DFT results

Crystal  Space group  Functional  Remark  Energy of mixing from Fe2Pt2PdNi3 and Fe2Pt2PdMn3 in the C2/m structure [meV/atom]
Fe2Pt2PdMn2Ni  C2/m, No. 12  HSE06  doubtful: it includes the strain energy of another functional's geometry  -51.79